Calculated properties

transition-state theory on HSE06-D3(BJ)//r²SCAN+rVV10 run on chlorinated (-111) face of monoclinic-phase HfO2 with 2.3 singly coordinated and 6.9 bridging Cl ligands per nm², methoxo(methyl)bis(methylcyclopentadienyl)hafnium adsorbed, 1.31 nm² cell, gas at 10 Pa (remark: not checked against measurements; includes the strain of a crowded layer) finished: log10 of the fractional coverage of physisorbed or chemisorbed intact molecules in equilibrium with the gas at 250 °C, not counting reactions = -6.5
transition-state theory on r²SCAN+rVV10 run on OH-terminated amorphous SiO2 (4.1 OH nm⁻²), MoCl5 adsorbed on a full inhibitor layer of phenol (bound by phenol + OH* → C6H5O* + H2O; 4.1 per nm²), less one molecule per cell,, 1.45 nm² cell, gas at 10 Pa (remark: not checked against measurements; one patch of a glass that a learned potential made; the slab has a lower form; with estimated vibrations) finished: log10 of the fractional coverage of physisorbed or chemisorbed intact molecules in equilibrium with the gas at 400 °C, not counting reactions = -8.1
transition-state theory on HSE06-D3(BJ)//r²SCAN+rVV10 run on amorphous Si3N4 with 4.3×10¹⁴ cm⁻² NH2 and 4.3×10¹⁴ cm⁻² NH, Si(NCO)4 adsorbed, 1.16 nm² cell, gas at 10 Pa (remark: not checked against measurements; one patch of a glass that a learned potential made; the slab has a lower form) finished: log10 of the fractional coverage of physisorbed or chemisorbed intact molecules in equilibrium with the gas at 250 °C, not counting reactions = -5.8
transition-state theory on r²SCAN+rVV10 run on bare TiN(100) surface, Mo(CO)6 adsorbed, 1.16 nm² cell, gas at 10 Pa (remark: not checked against measurements) finished: log10 of the fractional coverage of physisorbed or chemisorbed intact molecules in equilibrium with the gas at 250 °C, not counting reactions = -0.2
transition-state theory on ωB97M-V//r²SCAN+rVV10 run on hydroxylated monoclinic ZrO2(-111), with 4.5 bridging OH per nm², HfCl4 adsorbed on a full inhibitor layer of acetic acid (bound by AcOH + OH* → C2H3O2* + H2O; 4.5 per nm²), 1.33 nm² cell, gas at 10 Pa (remark: not checked against measurements; the adsorbed precursor has a lower state, perhaps behind a barrier; with estimated vibrations) finished: log10 of the fractional coverage of physisorbed or chemisorbed intact molecules in equilibrium with the gas at 250 °C, not counting reactions = 0.0
transition-state theory on optB88-vdW//r²SCAN+rVV10 run on Rh(111) (clean surface), tetrakis(dimethylamido)hafnium adsorbed on a full inhibitor layer of butanethiol (bound by BuSH → C4H9S* + ½ H2; 7.0 per nm²), 0.99 nm² cell, gas at 10 Pa (remark: not checked against measurements; its electronic state is in doubt; r2SCAN+rVV10's magnetism here may be an artefact; with estimated vibrations) finished: log10 of the fractional coverage of physisorbed or chemisorbed intact molecules in equilibrium with the gas at 250 °C, not counting reactions = -9.0
transition-state theory on r²SCAN+rVV10 run on Pt(111) (clean surface), H2O adsorbed on a full inhibitor layer of butanal (bound by butanal → C4H7O* + ½ H2; 5.4 per nm²), 1.67 nm² cell, gas at 10 Pa (remark: this method missed its lab check on layers' densities and losses) finished: log10 of the fractional coverage of physisorbed or chemisorbed intact molecules in equilibrium with the gas at 250 °C, not counting reactions = -10.0
transition-state theory on HSE06-D3(BJ)//r²SCAN+rVV10 run on OH-terminated amorphous Al2O3 (7.2 OH nm⁻²), diethylzinc adsorbed on a full inhibitor layer of aniline (bound by aniline + OH* → C6H6N* + H2O; 4.5 per nm²), 1.11 nm² cell, gas at 10 Pa (remark: not checked against measurements; one patch of a glass that a learned potential made; the slab has a lower form; with estimated vibrations) finished: log10 of the fractional coverage of physisorbed or chemisorbed intact molecules in equilibrium with the gas at 250 °C, not counting reactions = -8.9
transition-state theory on r²SCAN+rVV10 run on bare Ru(0001), tetrakis(dimethylamido)hafnium adsorbed on a full inhibitor layer of octylphosphonic acid (bound by OctPO3H2 → PC8H18O3* + ½ H2; 5.7 per nm²), less one molecule per cell,, 1.57 nm² cell, gas at 10 Pa (remark: not checked against measurements; the reference layer relaxed to a lower form; with estimated vibrations) finished: log10 of the fractional coverage of physisorbed or chemisorbed intact molecules in equilibrium with the gas at 250 °C, not counting reactions = -9.0
transition-state theory on r²SCAN+rVV10 run on W(110) (clean surface), MoO2Br2 adsorbed, 1.13 nm² cell, gas at 10 Pa (remark: a lower, reacted state exists) finished: log10 of the fractional coverage of physisorbed or chemisorbed intact molecules in equilibrium with the gas at 250 °C, not counting reactions = 0.0
transition-state theory on optB88-vdW//r²SCAN+rVV10 run on amorphous WO3 with 4.1 OH per nm² (a model of tungsten's native oxide), bis(ethylbenzene)molybdenum adsorbed, 1.46 nm² cell, gas at 10 Pa (remark: not checked against measurements; an electron probably moves on adsorption; one patch of a glass that a learned potential made; the adsorbed molecule is an ion) finished: log10 of the fractional coverage of physisorbed or chemisorbed intact molecules in equilibrium with the gas at 250 °C, not counting reactions = 0.0
transition-state theory on optB88-vdW//r²SCAN+rVV10 run on Cu(111) (clean surface), bis(hexafluoroacetylacetonato)copper adsorbed on a full inhibitor layer of butanethiol (bound by BuSH → C4H9S* + ½ H2; 6.1 per nm²), less one molecule per cell,, 1.48 nm² cell, gas at 10 Pa (remark: not checked against measurements; the adsorbed precursor is ionized, so this holds only at about one per cell; with estimated vibrations) finished: log10 of the fractional coverage of physisorbed or chemisorbed intact molecules in equilibrium with the gas at 250 °C, not counting reactions = -0.9
transition-state theory on rev-vdW-DF2//r²SCAN+rVV10 run on bare TaN(100) (cubic, distorted), pentakis(dimethylamido)tantalum adsorbed on a full inhibitor layer of acetic acid (bound by AcOH → C2H3O2* + ½ H2; 5.2 per nm²), 1.54 nm² cell, gas at 10 Pa (remark: not checked against measurements; its electronic state is in doubt; the ideal slab's distortion is peculiar to this cell; with estimated vibrations) finished: log10 of the fractional coverage of physisorbed or chemisorbed intact molecules in equilibrium with the gas at 250 °C, not counting reactions = -12.1
transition-state theory on optB88-vdW//r²SCAN+rVV10 run on bare WC(0001), ending in W, MoO2Cl2 adsorbed, 0.88 nm² cell, gas at 10 Pa (remark: not checked against measurements; a bond of the adsorbed molecule is much longer than in the gas; a lower, reacted state exists; a structure isn't fully relaxed) finished: log10 of the fractional coverage of physisorbed or chemisorbed intact molecules in equilibrium with the gas at 250 °C, not counting reactions = 0.0
transition-state theory on rev-vdW-DF2//r²SCAN+rVV10 run on bare Co(0001), HfCl4 adsorbed on a full inhibitor layer of butylphosphonic acid (bound by BuPO3H2 → PC4H10O3* + ½ H2; 5.4 per nm²), 1.47 nm² cell, gas at 10 Pa (remark: not checked against measurements; with estimated vibrations) finished: log10 of the fractional coverage of physisorbed or chemisorbed intact molecules in equilibrium with the gas at 250 °C, not counting reactions = -10.6
transition-state theory on rev-vdW-DF2//r²SCAN+rVV10 run on hexagonal-phase La2O3(0001) hydroxylated to 10.0 OH groups/nm², bis(ethylcyclopentadienyl)ruthenium adsorbed on a full inhibitor layer of aniline (bound by aniline + OH* → C6H6N* + H2O; 3.3 per nm²), less one molecule per cell,, 1.20 nm² cell, gas at 10 Pa (remark: not checked against measurements; the slab has a lower form; the surface has many forms, and lower ones may exist; with estimated vibrations) finished: log10 of the fractional coverage of physisorbed or chemisorbed intact molecules in equilibrium with the gas at 250 °C, not counting reactions = -7.5
transition-state theory on r²SCAN+rVV10 run on wz-CoO(0001) with 5.7 bridging OH nm⁻², as a model of the native oxide on cobalt, tricarbonyl(trimethylenemethane)ruthenium adsorbed on a full inhibitor layer of ethanol (bound by EtOH + OH* → C2H5O* + H2O; 5.7 per nm²), less one molecule per cell,, 1.40 nm² cell, gas at 10 Pa (remark: not checked against measurements; with estimated vibrations) finished: log10 of the fractional coverage of physisorbed or chemisorbed intact molecules in equilibrium with the gas at 250 °C, not counting reactions = -10.4
transition-state theory on r²SCAN+rVV10 run on bare C54-phase TiSi2(001), tetrakis(dimethylamido)hafnium adsorbed on a full inhibitor layer of acetic acid (bound by AcOH → C2H3O2* + H*; 3.2 per nm²), less one molecule per cell,, 1.57 nm² cell, gas at 10 Pa (remark: not checked against measurements; the slab has a lower form; with estimated vibrations) finished: log10 of the fractional coverage of physisorbed or chemisorbed intact molecules in equilibrium with the gas at 250 °C, not counting reactions = 0.0
transition-state theory on rev-vdW-DF2//r²SCAN+rVV10 run on Ru(chd)(CO)2*-decorated amorphous Ta2O5 (4.7 OH per nm²), made by Ru(chd)(CO)3 → Ru(chd)(CO)2* + CO, H2 adsorbed, 1.27 nm² cell, gas at 10 Pa (remark: not checked against measurements; one patch of a glass that a learned potential made; the precursor's own reaction is doubtful; the slab has a lower form) finished: log10 of the fractional coverage of physisorbed or chemisorbed intact molecules in equilibrium with the gas at 250 °C, not counting reactions = -7.5
transition-state theory on r²SCAN+rVV10 run on Ir(111) (clean surface), MoO2Cl2 adsorbed on a full inhibitor layer of (dimethylamino)trimethylsilane (bound by SiMe3(NMe2) → SiC5H14N* + ½ H2; 1.9 per nm²), less one molecule per cell,, 1.59 nm² cell, gas at 10 Pa (remark: not checked against measurements; with estimated vibrations) finished: log10 of the fractional coverage of physisorbed or chemisorbed intact molecules in equilibrium with the gas at 400 °C, not counting reactions = 0.0
transition-state theory on rev-vdW-DF2//r²SCAN+rVV10 run on (2×1)-O/Mo(110) with 1/2 ML of O at 3-fold sites, bis(ethylcyclopentadienyl)ruthenium adsorbed on a full inhibitor layer of butanethiol (bound by BuSH → C4H9S* + ½ H2; 5.0 per nm²), less one molecule per cell,, 1.82 nm² cell, gas at 10 Pa (remark: not checked against measurements; a better pose may have been missed; the reference layer relaxed to a lower form; with estimated vibrations) finished: log10 of the fractional coverage of physisorbed or chemisorbed intact molecules in equilibrium with the gas at 250 °C, not counting reactions = -9.7
transition-state theory on optB88-vdW//r²SCAN+rVV10 run on Cl-capped silicon (100)-(2×1) surface, one Cl on each atom of the dimers, MoCl5 adsorbed, 1.18 nm² cell, gas at 10 Pa (remark: not checked against measurements) finished: log10 of the fractional coverage of physisorbed or chemisorbed intact molecules in equilibrium with the gas at 250 °C, not counting reactions = -8.5
transition-state theory on optB88-vdW//r²SCAN+rVV10 run on amorphous MoO3 with an OH density of 4.1 nm⁻², as a model of native Mo oxide, tricarbonyl(trimethylenemethane)ruthenium adsorbed on a full inhibitor layer of aniline (bound by aniline + OH* → C6H6N* + H2O; 2.7 per nm²), 1.46 nm² cell, gas at 10 Pa (remark: not checked against measurements; one patch of a glass that a learned potential made; with estimated vibrations) finished: log10 of the fractional coverage of physisorbed or chemisorbed intact molecules in equilibrium with the gas at 250 °C, not counting reactions = -4.6
transition-state theory on HSE06-D3(BJ)//r²SCAN+rVV10 run on Cu2O(100) with 5.6 bridging OH per nm² (a model of copper's native oxide), carrying the product of MoCp2H2 → MoH(C5H5)2* + H*, H2 adsorbed, 1.43 nm² cell, gas at 10 Pa (remark: not checked against measurements) finished: log10 of the fractional coverage of physisorbed or chemisorbed intact molecules in equilibrium with the gas at 250 °C, not counting reactions = -6.9